(001)-oriented m-ZrO2 (P21/c) between two tungsten (110) electrodes shorted to each other, 8 cation planes thick, clamped to the polar phase's lattice, twofold axis a along the polar phase's long axis, bcc W strained to fit the film, abrupt single-domain model, planes counted from an interface, mean of both sides by r2SCAN+rVV10 (remark: not checked against measurements) -> mean cation Bader charge in cation plane 1 2.35 e, mean cation Bader charge in cation plane 2 2.67 e, mean cation Bader charge in cation plane 3 2.67 e, mean cation Bader charge in cation plane 4 2.67 e